Relaxed structures from a DFT study of these cases:
- interstitial I in OsAl (Pm-3m); I takes a site of Al and pushes that atom out
- a neutral Al vacancy in OsAl (Pm-3m); reconstructed, with one Os atom moved from its own site to a site of Al
- I trapped at a vacancy of Al in OsAl (Pm-3m)
- a neutral Os vacancy in OsAl (Pm-3m)
- I trapped at a vacancy of Os in OsAl (Pm-3m)
- I migration by the interstitial mechanism in OsAl (Pm-3m); at rest I takes a site of Al and pushes that atom out

They can include metastable forms, forms that only their symmetry keeps from distorting, and reference structures, such as a clean host or a free molecule. Many lattices were held, and may come from another functional. Learned potentials proposed many of the starting structures, and made any amorphous part.

A supercell (54 Al, 1 I and 54 Os atoms), relaxed in r2SCAN:
109
Lattice="8.9931 0 8.9931 0 8.9931 8.9931 0 -8.9931 8.9931" pbc="T T T"
Os 0.091 0.091 3.043
Al 1.509 -1.641 4.497
Al 2.252 0.746 4.577
Al 0.751 2.246 4.572
Os 3.031 -2.99 6.026
Os 5.989 -0.033 6.026
Os 0.082 0.081 5.953
Os 2.917 2.916 5.953
Os 3.201 -0.202 6.343
Al 1.503 -4.484 7.479
Al 1.424 -1.55 7.532
Al 1.497 1.501 7.53
Al 4.548 1.575 7.532
Al 1.572 4.546 7.531
Al 4.645 -1.647 7.622
Os 3.008 -2.999 9.01
Os 0.007 0.007 9.004
Os 3.004 -0.006 9.002
Os 5.997 -0.01 9.011
Os 2.991 2.991 9.004
Os 5.996 -2.998 9.13
I 1.5 -7.495 10.429
Al 4.466 -4.527 10.536
Al 1.528 -4.378 10.465
Al 1.492 -1.502 10.496
Al 4.478 -1.48 10.526
Al 7.525 -1.468 10.536
Al 1.499 1.5 10.494
Al 4.5 1.506 10.496
Al 7.376 1.47 10.465
Al 1.506 4.501 10.496
Al 4.498 4.499 10.463
Al 1.469 7.375 10.465
Os 2.906 -6.087 12.036
Os 6.004 -5.988 12.003
Os 3.004 -2.99 12.003
Os 5.995 -2.997 12.007
Os 8.986 -3.006 12.003
Os 2.988 0.01 11.986
Os 5.987 -0.006 12.003
Os 0.009 2.989 11.987
Os 3 3 11.991
Os 5.982 3.036 11.975
Os 3.036 5.983 11.975
Os 5.995 5.996 11.995
Al 4.639 -7.503 13.49
Al 4.48 -4.513 13.498
Al 7.497 -4.499 13.484
Al 1.488 -4.356 13.491
Al 1.488 -1.496 13.489
Al 4.494 -1.496 13.484
Al 7.511 -1.482 13.498
Al 1.499 1.499 13.497
Al 4.494 1.51 13.489
Al 7.354 1.51 13.491
Al 1.51 4.495 13.489
Al 4.497 4.497 13.491
Al 7.46 4.531 13.49
Al 4.529 7.462 13.49
Os 6.002 -5.993 14.976
Os 8.984 -5.986 14.976
Os 3 -2.991 14.975
Os 5.995 -2.998 14.966
Os 8.991 -3.004 14.976
Os 3.006 -0.008 14.976
Os 5.989 -0.002 14.975
Os 3.017 3.018 14.982
Os 6.001 3.031 15.019
Os 5.996 5.996 14.973
Os 8.96 5.99 15.019
Os 8.792 3.199 15.328
Al 4.469 -4.524 16.446
Al 7.491 -4.493 16.445
Al 4.501 -1.503 16.445
Al 7.522 -1.471 16.446
Al 1.498 1.499 16.37
Al 7.482 -7.498 16.473
Al 1.494 -1.51 16.473
Al 7.445 1.426 16.524
Al 4.509 1.504 16.472
Al 4.512 4.512 16.509
Al 7.479 7.479 16.509
Al 7.349 4.642 16.614
Os 8.987 -5.989 17.939
Os 5.995 -2.997 17.888
Os 3.004 -0.006 17.937
Os 5.992 -5.975 17.962
Os 3.017 -3.001 17.961
Os 8.974 -2.994 17.962
Os 5.999 -0.019 17.961
Os 3.003 3.003 17.969
Os 5.995 3.009 18.003
Os 8.986 3.006 17.997
Os 8.983 5.997 18.004
Al 7.383 -4.384 19.381
Al 4.608 -1.61 19.38
Al 7.492 -1.5 19.456
Al 4.616 1.529 19.457
Al 7.491 1.492 19.489
Al 7.513 4.478 19.52
Os 8.818 -5.82 20.731
Os 3.171 -0.173 20.728
Os 8.956 -2.984 20.968
Os 6.008 -0.037 20.968
Os 8.991 -0.001 20.984
Al 7.494 -1.498 22.484
Al 7.497 1.488 22.482
Os 8.973 -0.019 23.976
Os 8.988 -0.005 26.963

A supercell (54 Al, 1 I and 54 Os atoms), relaxed in r2SCAN:
109
Lattice="8.9931 0 8.9931 0 8.9931 8.9931 0 -8.9931 8.9931" pbc="T T T"
Al 1.454 -1.529 4.554
Al 1.348 1.499 4.597
Os 3.091 0.04 5.909
Os 0.008 -2.974 5.997
Os 0.009 5.972 5.997
Al 1.495 -4.464 7.493
Al 1.537 -1.458 7.463
Al 4.425 -1.541 7.532
Al 1.528 1.499 7.465
Al 1.538 4.455 7.462
Al 4.497 1.5 7.614
Os 2.983 -5.978 8.974
Os 2.995 -2.977 8.987
Os 0.001 0.018 8.995
Os 2.995 0.012 9.002
Os 6.014 -0.041 8.974
Os 8.987 0.001 8.987
Os 0.002 2.979 8.995
Os 2.996 2.986 9.002
Os -0.001 5.876 8.993
Os 2.995 5.974 8.987
Al 4.563 -4.463 10.448
Al 1.382 -4.319 10.387
Al 1.383 7.316 10.388
I 1.48 -7.494 10.474
Al 1.516 -1.468 10.508
Al 4.497 -1.492 10.489
Al 7.491 -1.529 10.49
Al 1.505 1.499 10.5
Al 4.513 1.499 10.49
Al 7.39 1.499 10.489
Al 1.517 4.465 10.509
Al 4.497 4.49 10.49
Os 2.839 -5.671 11.824
Os 2.839 8.671 11.824
Os 3 -2.974 11.995
Os 5.989 -2.982 11.993
Os 0.009 0.007 11.984
Os 3.004 0.009 11.999
Os 5.989 -0.011 11.993
Os 8.976 -0.014 11.979
Os 0.01 2.992 11.984
Os 3.004 2.989 11.999
Os 5.989 3.009 11.994
Os 3 5.971 11.995
Os 5.989 5.981 11.993
Os 5.906 -6.038 12.088
Al 3.737 -7.493 12.771
Al 7.526 -4.465 13.431
Al 1.454 -4.466 13.548
Al 4.508 -4.446 13.5
Al 1.493 -1.491 13.489
Al 4.501 -1.493 13.492
Al 7.485 -1.504 13.493
Al 1.498 1.499 13.504
Al 4.499 1.499 13.493
Al 7.473 1.499 13.494
Al 1.493 4.489 13.488
Al 4.501 4.491 13.492
Al 7.485 4.503 13.493
Al 4.507 7.445 13.499
Al 5.271 -7.501 14.22
Os 3.092 -6.036 14.901
Os 8.98 -5.955 15.009
Os 2.997 -2.981 14.979
Os 6.004 -2.987 14.995
Os 3.001 -0.012 14.985
Os 5.99 -0.001 14.986
Os 8.97 -0.009 15.008
Os 3.002 3.011 14.985
Os 5.99 2.999 14.986
Os 8.97 3.006 15.008
Os 2.997 5.979 14.979
Os 6.004 5.989 14.995
Os 6.172 -5.698 15.183
Os 6.176 8.689 15.188
Al 1.497 1.499 16.388
Al 7.522 -7.492 16.513
Al 4.428 -4.455 16.523
Al 1.495 -1.531 16.487
Al 4.502 -1.507 16.482
Al 7.477 -1.48 16.476
Al 4.498 1.499 16.474
Al 7.49 1.499 16.483
Al 4.502 4.506 16.482
Al 7.476 4.478 16.476
Al 7.612 -4.357 16.6
Al 7.617 7.352 16.605
Os 6.013 -5.955 17.97
Os 8.987 -5.995 17.98
Os 5.999 -2.978 17.994
Os 8.991 -2.881 17.985
Os 2.983 -0.017 17.967
Os 6.008 -0.001 17.966
Os 6.008 2.999 17.966
Os 5.999 5.976 17.994
Al 4.562 -1.532 19.441
Al 4.591 1.499 19.359
Al 7.491 -4.466 19.483
Al 7.457 -1.458 19.521
Al 7.465 1.499 19.518
Al 7.457 4.455 19.522
Os 8.976 -5.981 20.973
Os 8.979 -2.973 20.986
Os 8.979 5.97 20.986
Os 5.907 0.042 21.081
Al 7.528 -1.531 22.422
Al 7.64 1.5 22.482
Os 8.977 -0.04 24.003

A supercell (54 Al, 1 I and 54 Os atoms), relaxed in r2SCAN:
109
Lattice="8.9931 0 8.9931 0 8.9931 8.9931 0 -8.9931 8.9931" pbc="T T T"
Os 0.004 -2.994 2.997
Os 0.073 0.085 3.025
I 1.517 -1.564 4.5
Al 2.444 1.005 4.492
Al 0.656 2.152 4.503
Os 0.007 -6.004 6.014
Os 0.004 -2.994 5.998
Os 0.068 0.085 5.974
Os 2.939 2.937 5.971
Os 3.163 -0.168 6.271
Al 1.517 -4.503 7.494
Al 1.52 1.495 7.537
Al 4.549 1.55 7.513
Al 1.577 4.544 7.535
Al 4.621 -1.612 7.588
Al 1.469 -1.526 7.616
Os 0.011 -5.996 8.983
Os 0 -3.005 8.978
Os 3.025 -3.006 9.01
Os 0.008 0.011 9.011
Os 3.027 0.002 9.025
Os 6 -0.012 9.005
Os 0.011 2.998 9.006
Os 3.006 2.986 9.005
Os 0 5.989 9.01
Os 5.996 -2.992 9.096
Al 7.445 1.444 10.448
Al 1.469 7.467 10.372
Al 1.521 -7.498 10.452
Al 4.477 -4.528 10.524
Al 1.576 -4.449 10.453
Al 1.506 -1.507 10.501
Al 4.484 -1.496 10.525
Al 7.522 -1.47 10.516
Al 1.511 1.494 10.505
Al 4.511 1.504 10.497
Al 1.518 4.49 10.494
Al 4.516 4.489 10.461
Os 2.942 -6.053 12.014
Os 3.005 -2.997 12.008
Os 5.996 -3.011 11.998
Os 0.009 -0.013 11.992
Os 2.999 -0.001 11.998
Os 5.981 -0.006 11.982
Os 0.007 2.99 11.974
Os 3.024 2.994 11.984
Os 6.007 3.024 11.96
Os 3.029 5.988 11.979
Os 6.01 5.984 11.995
Al 4.767 -7.474 13.49
Al 4.486 -4.528 13.491
Al 7.514 -4.502 13.491
Al 1.492 -4.417 13.49
Al 1.494 -1.507 13.491
Al 4.5 -1.501 13.491
Al 7.42 -1.482 13.491
Al 1.504 1.501 13.491
Al 4.5 1.505 13.491
Al 7.307 1.483 13.491
Al 1.508 4.39 13.491
Al 4.514 4.482 13.49
Al 7.478 4.507 13.491
Al 4.63 7.486 13.49
Os 6.033 -5.978 14.997
Os 3.005 -2.997 14.973
Os 5.996 -3.011 14.984
Os 0.009 -0.013 14.989
Os 2.999 -0.001 14.984
Os 5.981 -0.006 15
Os 3.024 2.994 14.997
Os 6.007 3.024 15.022
Os 3.029 5.986 15.003
Os 6.01 5.984 14.986
Os 8.979 5.978 15.014
Os 6.036 8.964 15.03
Os 8.833 3.178 15.309
Al 7.504 -7.499 16.49
Al 4.476 -4.529 16.456
Al 7.512 -4.512 16.479
Al 1.506 -1.506 16.481
Al 4.485 -1.497 16.457
Al 7.521 -1.471 16.465
Al 7.444 1.443 16.535
Al 1.512 1.494 16.477
Al 4.511 1.504 16.484
Al 4.516 4.489 16.52
Al 7.51 7.48 16.515
Al 7.371 4.617 16.607
Os 5.997 -2.995 17.885
Os 5.998 -5.996 17.966
Os 3.025 -3.007 17.971
Os 0.009 0.011 17.971
Os 3.028 0.002 17.957
Os 6.001 -0.013 17.976
Os 3.006 2.987 17.976
Os 5.998 2.998 18.009
Al 7.373 -4.38 19.369
Al 4.623 -1.615 19.391
Al 7.51 -1.514 19.459
Al 7.504 1.494 19.485
Al 4.551 1.552 19.466
Al 7.512 4.483 19.495
Os 8.836 -5.818 20.67
Os 3.17 -0.168 20.705
Os 6.037 -0.029 20.944
Os 8.979 -3.015 20.961
Os 6.033 3.016 20.977
Al 7.515 -1.508 22.484
Al 7.526 1.493 22.484

A supercell (54 Al, 1 I and 54 Os atoms), relaxed in r2SCAN:
109
Lattice="8.9931 0 8.9931 0 8.9931 8.9931 0 -8.9931 8.9931" pbc="T T T"
Al 1.495 -1.507 4.505
Al 1.377 1.372 4.682
Os 0.016 -2.987 6.01
Os 2.995 -3 6
Os 3.016 0.001 5.994
Al 1.51 -4.485 7.501
Al 1.504 -1.47 7.485
Al 4.494 -1.506 7.479
Al 1.522 1.512 7.489
Al 4.458 1.479 7.528
Al 1.507 4.509 7.485
Os 2.94 -6.066 9.027
Os 2.967 -2.939 9.009
Os 2.999 0.013 8.989
Os 6.006 -0.011 8.969
Os 0.004 3.011 8.996
Os 2.993 3.004 9.004
Os 6.008 2.981 9.01
Os 3.002 5.976 8.996
Al 1.159 -7.826 10.17
Al 4.568 -4.441 10.305
Al 1.31 -1.366 10.319
Al 1.366 -4.334 10.366
Al 4.612 -1.457 10.412
Al 7.442 -1.553 10.539
Al 7.469 1.45 10.479
Al 1.505 1.509 10.499
Al 4.502 1.495 10.484
Al 1.505 4.498 10.502
Al 4.499 4.493 10.508
Al 1.487 7.444 10.483
I 2.623 -6.497 11.593
Os 2.84 -2.555 11.818
Os 0.04 -6.069 11.93
Os 5.986 -5.961 12.023
Os 5.94 -3.035 12.05
Os 0.013 -2.939 11.962
Os 2.996 -0.029 11.993
Os 5.978 0.007 12.004
Os 8.965 -0.042 11.996
Os 0.012 3 11.986
Os 2.998 2.975 11.99
Os 6.006 2.986 11.979
Os 0.002 5.978 11.993
Os 2.993 6.01 11.987
Os 5.997 5.988 11.988
Os 2.961 8.987 11.957
Os 3.579 -4.598 12.598
Al 7.595 -4.502 13.508
Al 4.556 -1.483 13.548
Al 7.503 -1.498 13.455
Al 1.489 1.498 13.494
Al 4.501 1.513 13.494
Al 7.49 1.498 13.489
Al 1.514 4.493 13.488
Al 4.473 4.482 13.467
Al 7.5 4.483 13.458
Al 4.491 7.492 13.481
Al 4.577 -7.513 13.568
Al 1.289 -4.447 13.559
Al 1.416 -1.461 13.589
Al 5.128 -4.501 14.086
Os 3.057 -3.038 14.93
Os 3.029 -5.96 14.983
Os 3.006 0.007 14.973
Os 6.003 0.02 14.996
Os 8.954 -0.023 15.024
Os 0.019 2.982 15.005
Os 2.985 2.987 15.003
Os 5.98 3.006 14.979
Os 8.987 2.992 15.006
Os 5.962 5.956 14.957
Os 8.95 5.996 15.007
Os 6.003 8.982 14.997
Os 6.164 -6.184 15.166
Os 6.156 -2.817 15.16
Al 1.547 -1.558 16.434
Al 7.409 7.422 16.407
Al 7.528 -4.503 16.52
Al 4.457 -1.494 16.496
Al 1.483 1.45 16.466
Al 4.496 1.495 16.485
Al 7.468 1.538 16.466
Al 4.463 4.486 16.498
Al 7.483 4.481 16.473
Al 7.578 -7.565 16.566
Al 4.517 -4.501 16.575
Al 7.568 -1.422 16.556
Os 8.944 -2.968 17.937
Os 6.029 -0.03 17.941
Os 6.011 5.99 17.944
Os 8.883 8.771 17.869
Os 8.981 -5.985 17.973
Os 6.008 -2.987 17.999
Os 2.998 -0.038 17.962
Os 8.959 0.105 17.953
Os 6.007 2.999 17.978
Os 8.98 5.973 17.973
Al 4.697 1.368 19.365
Al 7.497 -4.487 19.497
Al 4.508 -1.507 19.486
Al 7.481 -1.47 19.495
Al 7.486 1.512 19.509
Al 7.486 4.507 19.498
Os 5.992 -0.002 21.004
Os 8.986 0.022 20.991
Al 7.524 1.485 22.448
Al 7.477 -1.506 22.476
Os 8.972 -0.016 23.99

A supercell (54 Al, 1 I and 54 Os atoms), relaxed in r2SCAN:
109
Lattice="8.9931 0 8.9931 0 8.9931 8.9931 0 -8.9931 8.9931" pbc="T T T"
Al 1.499 -1.525 4.499
Al 1.5 1.428 4.515
Os 0.005 -5.995 6.01
Os 0.003 -2.985 5.981
Os 2.995 -2.986 5.981
Os 0.003 -0.012 6.009
Os 2.995 -0.012 6.009
Os 0.005 2.998 5.981
Os 0.003 6.008 6.009
Al 1.5 -4.425 7.474
Al 1.499 -1.473 7.491
Al 4.519 -1.467 7.473
Al 1.499 1.507 7.485
Al 4.503 1.513 7.486
Al 1.499 4.489 7.485
Os 3.073 -2.933 8.915
Os 3.02 0.036 8.973
Os 5.978 -0.01 8.997
Os 3.003 2.997 8.983
Al 1.501 -8.317 10.495
I 1.495 -5.997 10.485
Al 4.511 -4.426 10.492
Al 1.5 -3.675 10.495
Al 4.499 -1.478 10.492
Al 7.492 -1.519 10.492
Al 1.499 -1.278 10.492
Al 7.479 1.429 10.492
Al 1.499 1.521 10.492
Al 4.501 1.512 10.492
Al 1.499 4.474 10.492
Al 4.501 4.484 10.492
Al 1.499 7.272 10.492
Os 5.982 -5.995 11.985
Os 6.013 -2.987 11.987
Os 8.971 -3.034 12.01
Os 3.02 0.037 12.01
Os 5.978 -0.01 11.987
Os 3.003 2.998 12.001
Os 6.009 2.998 11.985
Os 3.02 5.959 12.01
Os 5.978 6.005 11.987
Os 3.074 -2.931 12.069
Os 8.917 -0.065 12.069
Os 3.074 8.927 12.07
Os 3.226 -5.995 12.221
Os 8.763 2.998 12.226
Al 7.488 -4.511 13.498
Al 1.499 -4.425 13.508
Al 1.499 -1.473 13.492
Al 4.519 -1.466 13.51
Al 7.472 -1.531 13.51
Al 1.499 1.507 13.498
Al 4.503 1.513 13.498
Al 1.499 4.489 13.498
Al 4.503 4.482 13.498
Al 4.519 7.461 13.511
Al 4.571 -7.579 13.562
Al 4.571 -4.411 13.562
Al 7.419 1.412 13.563
Al 7.419 4.584 13.563
Os 2.992 -5.995 14.974
Os 5.995 -5.995 14.988
Os 2.995 -2.985 15.002
Os 5.994 -2.973 14.987
Os 0.003 -0.012 14.974
Os 2.995 -0.012 14.974
Os 5.996 -0.025 14.988
Os 2.993 2.998 15.003
Os 5.996 2.998 14.989
Os 5.996 6.021 14.988
Os 5.994 8.968 14.987
Al 7.417 -7.585 16.412
Al 7.417 -4.406 16.412
Al 4.572 1.411 16.413
Al 4.572 4.585 16.413
Al 4.503 -4.511 16.479
Al 1.499 -1.524 16.484
Al 4.519 -1.531 16.466
Al 7.472 -1.468 16.466
Al 1.5 1.427 16.468
Al 7.488 1.513 16.479
Al 7.488 4.482 16.479
Al 7.472 7.463 16.466
Os 8.756 -5.995 17.747
Os 3.232 2.998 17.752
Os 8.919 -2.934 17.909
Os 3.073 -0.065 17.908
Os 8.918 8.929 17.909
Os 6.009 -5.995 17.991
Os 3.02 -3.034 17.967
Os 5.978 -2.987 17.99
Os 6.013 -0.01 17.99
Os 8.971 0.036 17.966
Os 5.982 2.998 17.991
Os 8.987 2.997 17.976
Os 6.013 6.006 17.99
Os 8.971 5.96 17.967
Al 7.479 -4.426 19.486
Al 4.499 -1.519 19.485
Al 7.492 -1.479 19.485
Al 4.511 1.429 19.485
Al 7.49 1.512 19.485
Al 7.49 4.484 19.485
Os 6.013 -0.01 20.98
Os 8.971 0.036 21.003
Os 8.988 2.997 20.994
Os 8.918 -2.932 21.062
Al 7.472 -1.466 22.504
Al 7.488 1.513 22.491

A supercell (53 Al, 1 I and 54 Os atoms), relaxed in r2SCAN:
108
Lattice="8.9931 0 8.9931 0 8.9931 8.9931 0 -8.9931 8.9931" pbc="T T T"
Al 1.499 -1.598 4.497
I 1.499 1.498 4.498
Os 3.002 -0.003 6.003
Os 3.002 3.001 6.003
Al 1.5 -4.498 7.493
Al 1.499 -1.506 7.498
Al 4.509 -1.511 7.502
Al 4.504 1.498 7.499
Al 1.499 4.503 7.499
Al 1.499 1.498 7.591
Os 0.002 -2.998 8.994
Os 2.997 -2.998 8.994
Os 5.996 -2.998 8.994
Os 3.009 -0.011 9
Os 5.996 0.001 8.994
Os 3.009 3.008 9
Os 5.996 2.996 8.994
Os 0.002 5.995 8.994
Os 2.997 5.995 8.994
Al 1.499 -7.495 10.397
Al 1.5 -4.489 10.489
Al 4.509 -4.485 10.486
Al 1.499 -1.498 10.494
Al 4.501 -1.503 10.491
Al 7.483 -1.511 10.486
Al 1.499 1.499 10.49
Al 4.496 1.499 10.494
Al 7.488 1.499 10.489
Al 1.499 4.495 10.494
Al 4.501 4.501 10.491
Al 1.499 7.487 10.489
Os 3.002 -5.992 11.985
Os 3.008 -2.99 11.982
Os 5.996 -2.998 11.996
Os 0.002 0.001 11.992
Os 2.997 0.001 11.992
Os 5.988 -0.01 11.982
Os 8.99 -0.004 11.985
Os 0.002 2.996 11.992
Os 2.997 2.996 11.992
Os 5.989 3.007 11.982
Os 3.008 5.988 11.982
Os 5.996 5.995 11.996
Al 4.595 -7.495 13.49
Al 4.502 -4.492 13.491
Al 7.496 -4.498 13.49
Al 1.5 -4.399 13.491
Al 1.5 -1.5 13.491
Al 4.496 -1.497 13.49
Al 7.49 -1.503 13.49
Al 1.499 1.499 13.49
Al 4.499 1.499 13.49
Al 7.396 1.499 13.49
Al 1.5 4.498 13.491
Al 4.496 4.495 13.491
Al 7.491 4.501 13.491
Al 4.502 7.489 13.491
Os 6.004 -5.986 14.999
Os 3.008 -2.99 14.999
Os 5.996 -2.998 14.985
Os 8.984 -3.005 14.999
Os 0.002 0.001 14.989
Os 2.997 0.001 14.989
Os 5.989 -0.01 14.999
Os 8.99 -0.004 14.996
Os 0.002 2.997 14.989
Os 2.997 2.996 14.989
Os 5.989 3.007 14.999
Os 8.991 3.001 14.996
Os 3.008 5.988 14.999
Os 5.996 5.995 14.985
Os 8.984 6.003 14.999
Os 6.004 8.983 14.999
Al 7.496 -7.495 16.486
Al 4.509 -4.485 16.495
Al 7.491 -4.492 16.489
Al 1.5 -1.498 16.487
Al 4.501 -1.503 16.49
Al 7.483 -1.511 16.495
Al 1.499 1.499 16.491
Al 4.497 1.499 16.487
Al 7.488 1.499 16.492
Al 4.501 4.501 16.49
Al 7.484 4.508 16.495
Al 7.491 7.49 16.489
Os 8.983 -5.985 17.981
Os 5.996 -2.998 17.987
Os 3.009 -0.011 17.981
Os 5.996 0.001 17.987
Os 8.983 -0.011 17.993
Os 3.009 3.008 17.981
Os 5.996 2.996 17.987
Os 8.983 3.008 17.994
Os 8.983 8.982 17.981
Al 7.484 -4.485 19.479
Al 4.509 -1.511 19.48
Al 7.491 -1.503 19.485
Al 4.504 1.498 19.483
Al 7.496 1.498 19.488
Al 7.491 4.501 19.485
Os 8.99 -5.992 20.978
Os 8.984 -2.99 20.976
Os 3.002 -0.003 20.978
Os 6.004 -0.01 20.975
Os 6.004 3.007 20.975
Os 8.984 5.988 20.975
Al 7.497 -1.498 22.484
Al 7.494 1.498 22.484

A supercell (54 Al, 1 I and 53 Os atoms), relaxed in r2SCAN:
108
Lattice="8.9931 0 8.9931 0 8.9931 8.9931 0 -8.9931 8.9931" pbc="T T T"
I 0 0 0.001
Os 0.001 -2.995 2.999
Os 0 0 2.991
Os 2.995 0 2.999
Os 0.001 2.994 2.998
Al 1.513 -1.512 4.501
Al 1.513 1.513 4.501
Os 0.001 -2.993 5.998
Os 2.998 -2.997 5.999
Os 0.001 0 5.986
Os 2.994 0 5.998
Os 0.001 2.994 5.998
Os 2.998 2.998 5.998
Al 1.508 -4.493 7.492
Al 1.498 -1.497 7.498
Al 4.494 -1.507 7.492
Al 1.498 1.497 7.498
Al 4.494 1.508 7.492
Al 1.508 4.494 7.492
Os 0.001 -6.016 8.993
Os 2.999 -5.995 8.993
Os 0.001 -2.998 8.993
Os 2.99 -2.989 8.993
Os 5.996 -2.998 8.993
Os 0 0 8.993
Os 2.998 0 8.993
Os 6.016 0 8.993
Os 0.001 2.998 8.993
Os 2.99 2.99 8.993
Os 5.995 2.998 8.993
Os 0.001 6.016 8.993
Os 2.999 5.995 8.993
Al 1.508 -4.493 10.494
Al 4.497 -4.496 10.471
Al 1.497 -1.497 10.488
Al 4.494 -1.507 10.494
Al 1.497 1.497 10.488
Al 4.494 1.508 10.494
Al 1.508 4.494 10.494
Al 4.497 4.497 10.471
Al 1.626 -7.367 10.608
Al 7.368 -1.626 10.609
Al 7.367 1.626 10.609
Al 1.626 7.367 10.609
Os 3.037 -5.957 12.028
Os 0.001 -2.993 11.988
Os 2.998 -2.997 11.988
Os 5.957 -3.036 12.029
Os 0.001 0 12.001
Os 2.994 0 11.988
Os 5.999 0 11.992
Os 0.001 2.994 11.988
Os 2.998 2.997 11.988
Os 5.957 3.037 12.028
Os 3.037 5.957 12.029
Al 4.497 -7.501 13.49
Al 1.492 -4.496 13.489
Al 4.497 -4.497 13.489
Al 7.502 -4.496 13.49
Al 1.513 -1.512 13.486
Al 4.497 -1.491 13.489
Al 7.481 -1.512 13.494
Al 1.513 1.513 13.486
Al 4.497 1.492 13.49
Al 7.481 1.513 13.494
Al 1.492 4.497 13.49
Al 4.497 4.497 13.49
Al 7.502 4.497 13.49
Al 4.497 7.502 13.49
Os 5.957 -5.957 14.951
Os 0.001 -2.995 14.987
Os 3.037 -3.036 14.951
Os 5.996 -2.997 14.992
Os 0.001 0 14.995
Os 2.995 0 14.988
Os 6 0 14.991
Os 0.001 2.995 14.987
Os 3.037 3.037 14.951
Os 5.996 2.998 14.992
Os 5.957 5.957 14.951
Al 7.368 -7.368 16.37
Al 1.626 -1.626 16.371
Al 1.626 1.626 16.371
Al 7.368 7.368 16.37
Al 4.497 -4.496 16.509
Al 7.486 -4.493 16.485
Al 4.5 -1.507 16.485
Al 7.497 -1.497 16.491
Al 4.5 1.508 16.485
Al 7.497 1.497 16.491
Al 4.497 4.497 16.509
Al 7.486 4.494 16.485
Os 6.004 -2.989 17.986
Os 2.977 0 17.986
Os 5.996 0 17.986
Os 6.004 2.99 17.986
Al 7.486 -4.493 19.487
Al 4.5 -1.507 19.487
Al 7.497 -1.497 19.481
Al 4.5 1.507 19.487
Al 7.497 1.497 19.481
Al 7.486 4.494 19.487
Os 5.996 -2.997 20.981
Os 6 0 20.981
Os 5.996 2.997 20.981
Al 7.481 -1.512 22.479
Al 7.481 1.513 22.479
Os 5.999 0 23.981
